* Na₂Pb₃USe₆ in C2/m: r2SCAN+rVV10 splitting between the top valence band and the next same-spin band 0.09 eV
* LiPaVS4 in Imma: r2SCAN meta-GGA splitting between the top valence band and the next same-spin band 0.06 eV
* Sr₂CoSbO₆ in I4/mmm: r2SCAN+U splitting between the top valence band and the next same-spin band 0.00 eV
* KLuMnS3 in Cmcm: r2SCAN meta-GGA splitting between the top valence band and the next same-spin band 0.00 eV
* Ba₂CuUO₆ in I4/m: r2SCAN meta-GGA splitting between the top valence band and the next same-spin band 0.05 eV
* AmTi2O6 in C2/m: r2SCAN meta-GGA splitting between the top valence band and the next same-spin band 0.26 eV
* CuGa₂O(SeO₃)₃ in Pmna: r2SCAN meta-GGA splitting between the top valence band and the next same-spin band 0.52 eV
* AgTeO₄ in P2₁/c: r2SCAN meta-GGA splitting between the top valence band and the next same-spin band 0.00 eV
* LaAlIrO₆ in P-31c: r2SCAN meta-GGA splitting between the top valence band and the next same-spin band 0.02 eV
* Ni(VO)2(PO4)2 in P21/c: r2SCAN+U splitting between the top valence band and the next same-spin band 0.00 eV
* CaCuO2 in Cmmm: r2SCAN meta-GGA splitting between the top valence band and the next same-spin band 0.46 eV
* Mg₁₄NiCrO₁₆ in Pmmm: r2SCAN+U splitting between the top valence band and the next same-spin band 1.85 eV
* Li₃SrOsN₃ in R-3: r2SCAN meta-GGA splitting between the top valence band and the next same-spin band 0.13 eV
* cobalt fluoride hydroxide in R3m: r2SCAN+U+rVV10 splitting between the top valence band and the next same-spin band 0.00 eV
* NaCrTiS₄ in Cm: r2SCAN meta-GGA splitting between the top valence band and the next same-spin band 0.08 eV
* RbKRuCl6 in P312: r2SCAN+rVV10 splitting between the top valence band and the next same-spin band 0.55 eV
* Rb₂TlMn₂Cl₇ in I4/mmm: r2SCAN+U+rVV10 splitting between the top valence band and the next same-spin band 0.00 eV
* beta-nickelous oxalate: r2SCAN+U splitting between the top valence band and the next same-spin band 0.00 eV
* NdPuZn₂Sb₂O₂ in P4mm: r2SCAN meta-GGA splitting between the top valence band and the next same-spin band 0.00 eV
* C₇H₁₁MnN₂O₄P in P2₁: r2SCAN+rVV10 splitting between the top valence band and the next same-spin band 0.40 eV
* Tutton salt Rb₂Mn(SO₄)₂·6H₂O: r2SCAN+U splitting between the top valence band and the next same-spin band 0.00 eV, depth of the opposite-spin valence-band top below the VBM 1.48 eV
* (NH₄)₂CrCl₅·H₂O in Pnma: r2SCAN+U+rVV10 splitting between the top valence band and the next same-spin band 0.00 eV
* K₂Cu(C₂O₄)₂·4H₂O in P2₁/c: r2SCAN+rVV10 splitting between the top valence band and the next same-spin band 0.00 eV, depth of the opposite-spin valence-band top below the VBM 0.52 eV
* LiGdO₂ in Pnma: r2SCAN meta-GGA splitting between the top valence band and the next same-spin band 0.00 eV